DFT results

DFT-r2SCAN run on CaAs (P-62m), -0.5% [0001] uniaxial strain finished: total energy per atom referenced to zero strain = 0.212 meV atom⁻¹, applied uniaxial stress (σ > 0 for tension) = -0.479 GPa
EAM (force field) run on TiTa2Mo5 (I4/mmm), -0.8% [110] uniaxial strain finished: total energy per atom referenced to zero strain = 0.841 meV atom⁻¹, applied uniaxial stress (σ > 0 for tension) = -2.065 GPa
MACE-MPA-0 (machine-learned potential) run on ordered Hf0.5Zr0.5V3Ge2 (Amm2), ε_biax = -2.4% in the (001) plane finished: total energy per atom referenced to zero strain = 15.18 meV atom⁻¹, average in-plane stress (tensile positive) = -7.011 GPa
MACE-MPA-0 (machine-learned potential) run on tetragonal Cr2B, ε_biax = +1% in the (001) plane finished: total energy per atom referenced to zero strain = 3.496 meV atom⁻¹, average in-plane stress (tensile positive) = 5.904 GPa
MACE-MPA-0 (machine-learned potential) run on Mn6NiBi2 (P-62m), ε_biax = -3% in the (10-10) plane finished: total energy per atom referenced to zero strain = 7.051 meV atom⁻¹, average in-plane stress (tensile positive) = -2.382 GPa
HSE12s run on BaCuO2 (Cmmm), -0.8% [010] uniaxial strain finished: total energy per atom referenced to zero strain = 0.731 meV atom⁻¹, applied uniaxial stress (σ > 0 for tension) = -1.943 GPa
DFT-PBEsol run on Ga4AlBAs6 (P3m1), (11-20) biaxial strain, ε∥ = +2%, ε⊥ = 0 finished: total energy per atom referenced to zero strain = 9.411 meV atom⁻¹, average in-plane stress (tensile positive) = 3.411 GPa
PET-MAD-S 1.6 (machine-learned potential) run on Mo2Al3 (I4/mmm), ε_biax = +1.2% in the (001) plane finished: total energy per atom referenced to zero strain = 3.779 meV atom⁻¹, average in-plane stress (tensile positive) = 3.267 GPa
PET-OMat-S (machine-learned potential) run on W6PtRh (P4/mmm), -1% uniaxial strain along [001] finished: total energy per atom referenced to zero strain = 0.536 meV atom⁻¹, applied uniaxial stress (σ > 0 for tension) = -1.028 GPa
HSE12 run on RhSn2 (Cmce), +2% [100] uniaxial strain, lateral dimensions fixed finished: total energy per atom referenced to zero strain = 4.430 meV atom⁻¹, applied uniaxial stress (σ > 0 for tension) = 3.689 GPa
EAM (force field) run on Pt6AgAu (P4/mmm), -3% biaxial strain in the (001) plane finished: total energy per atom referenced to zero strain = 17.86 meV atom⁻¹, average in-plane stress (tensile positive) = -6.186 GPa
rev-vdW-DF2 run on SnS2 (R-3m), -2.4% [1-100] uniaxial strain finished: total energy per atom referenced to zero strain = 4.854 meV atom⁻¹, applied uniaxial stress (σ > 0 for tension) = -2.700 GPa
r2SCAN+rVV10 run on C4H9N (P21/c), under +4.5% shear between [100] and [010] finished: total energy per atom referenced to zero strain = 0.332 meV atom⁻¹, τ = 0.300 GPa
PET-OMat-S (machine-learned potential) run on SrCaIrPtSn4 (Amm2), ε_biax = -0.5% in the (001) plane finished: total energy per atom referenced to zero strain = 0.501 meV atom⁻¹, average in-plane stress (tensile positive) = -0.651 GPa
PET-MAD-S 1.6 (machine-learned potential) run on Au3Ag2Zn (Cmmm), -1% [100] uniaxial strain finished: total energy per atom referenced to zero strain = 0.262 meV atom⁻¹, applied uniaxial stress (σ > 0 for tension) = -0.486 GPa
DFT-PBEsol run on Zr3GeO8 (I-42m), +1.6% [001] uniaxial strain, lateral dimensions fixed finished: total energy per atom referenced to zero strain = 2.612 meV atom⁻¹, applied uniaxial stress (σ > 0 for tension) = 5.077 GPa